PET-OMat-S (machine-learned potential) run on HfZr₂Pt₃Ni₃Zn₃ (space group Imm2, no. 44) (remark: doubtful: the cell and its end members may not have kept one structure) finished: mixing energy relative to HfPtNiZn and ZrPtNiZn in the F-43m structure = 0.117 meV atom⁻¹